Calculated properties

Within rev-vdW-DF2 on r²SCAN+rVV10 geometries, one Cr atom on free-standing monolayer 1H-MoS2 with a vacancy of one Mo and three of its S neighbours (cut from the upper face) (remark: not checked against measurements; leaving the opening costs more) is found to have an E_b(top→bottom) through the sheet, referenced to the landing site of 0.13 eV and a permeation barrier through the sheet from the lower side, relative to the adsorption site where the atom lands of 0.03 eV.
Within r²SCAN+rVV10, the reaction [C4H12NSi]* + Ru(tmm)(CO)3 → [C4H12NSi]Ru(tmm)(CO)2* + CO (Ru(tmm)(CO)3 = tricarbonyl(trimethylenemethane)ruthenium) at a full inhibitor layer of bis(dimethylamino)dimethylsilane (bound by SiMe2(NMe2)2 + H* → SiC4H12N* + C2H7N; 0.7 per nm²) on methylated amorphous SiO2 (a model of SiOCH), with 2.8 Si-CH3 and 1.4 OH per nm² (1.45 nm² cell) (remark: an unconfirmed saddle; one patch of a glass that a learned potential made; the slab may have a lower form) is found to have a q_Bader of the reacting N atom at the transition state of -1.47 e, a q_Bader of the reacting Ru atom at the transition state of 0.87 e and a q_Bader of the reacting C atom at the transition state of 1.12 e.
Within r²SCAN+rVV10, a free-standing (100) slab of tetragonal (P42/nmc) ZrO2 with 4 cation layers (pristine surface, indexed using lattice parameters 3.6, 3.6 and 5.2 Å) (remark: not checked against measurements) is found to have a bulk energy of the parent phase with respect to monoclinic P21/c bulk of 60.9 meV per cation.
A pair of substitutional cobalt (replacing aluminum) and interstitial oxygen atoms in cubic aluminum (Fm-3m) (108-site cell, d_pair = 3.37 Å, 2 host neighbors in common, CN(O–Al) = 4) was studied in r²SCAN, where its V_rel(pair) − ΣV_rel(isolated defects) equals 0.8 Å^3, its maximum displacement d_max of the host atoms equals 0.18 Å, its Co Bader charge equals -1.29 e, its shortest cobalt-aluminum distance equals 2.71 Å, its offset Δr(Co) from the lattice site equals 0.04 Å and its O Bader charge equals -1.86 e.
gaseous Mn(OAc)2⁻ (septet, anion of: bis(acetato)manganese) was studied in PBE0-D3(BJ)//ωB97X-D3(BJ) (remark: a ground state's spin is unsure), where its spin-state electronic energy gap (quintet minus septet) equals 0.20 eV.
Within optB88-vdW//rev-vdW-DF2, CH3C adlayer on the Al/Co-terminated CoAl(110) surface (periodic surface cell of 0.91 square nanometres) (remark: not checked against measurements) is found to have an integral formation energy per adsorbate at 1.1 nm⁻², CH4(g)/H2(g) references of 1.23 eV, an integral formation energy per adsorbate at 2.2 nm⁻², CH4(g)/H2(g) references of 1.23 eV, an integral formation energy per adsorbate at 3.3 nm⁻², CH4(g)/H2(g) references of 1.23 eV and an integral formation energy per adsorbate at 4.4 nm⁻², CH4(g)/H2(g) references of 1.23 eV.
substitutional Nb at the W site in a freestanding 2H-WS2 monolayer under a tensile biaxial strain of 4% was studied in r²SCAN+rVV10 (remark: such values missed their lab check), where its ε(0/-) − E_v equals 0.47 eV, its E_c − ε(0/-) equals 0.54 eV and its defect level ε(0/-1) with respect to the vacuum level equals -5.22 eV.
Within ωB97X-D3(BJ), gaseous Si(SiH3)Cl⁻ (doublet, anion of: chloro(silyl)silicon) is found to have a Hirshfeld charge of the central Si atom of -0.34 e, a Hirshfeld partial charge on the silyl ligand of -0.34 e, a Hirshfeld charge on Cl of -0.33 e, a Hirshfeld spin population on the central Si atom of 0.77, a Hirshfeld spin population (N_α − N_β) of the SiH₃ moiety of 0.16 and a net Hirshfeld spin population at the Cl site of 0.07.
the wet-etch step in which aqueous F⁻ breaks the Si-H bond on silicon (modeled as the cluster SiH(SiH3)2-H) (associative pathway, 4 additional explicit waters, etchant concentration 1 mol/L) was studied in ωB97M-V/C-PCM//B3LYP-D4 (remark: this method missed its lab check), where its overall free-energy barrier ΔG‡ (25 °C, largest climb from the reactants or any earlier minimum) equals 110.2 kJ mol⁻¹ and its log₁₀(k_TST/s⁻¹) per bond (25 °C, [etchant] = 1 M) equals -6.5.
an isolated neutral Sc–Sn atom pair (lowest-energy state found, with respect to the isolated atoms) was studied in scalar-relativistic MP2 (remark: not checked against measurements), where its potential energy of interaction with the atoms 2.2 Å apart equals 0.281 eV and its potential energy of interaction with the atoms 2.4 Å apart equals -0.644 eV.
the dissociative attachment of a free electron to WOI2 (gas phase, products WI2⁻ and O) was studied in r²SCAN-D4//ωB97X-D3(BJ) (remark: not checked against measurements), where its thermodynamic threshold energy at 0 K equals 5.49 eV.
Within ωB97X-D3(BJ), gaseous ZnHF⁺ (doublet, cation of: fluorohydridozinc) is found to have a zero-point energy of 0.109 eV.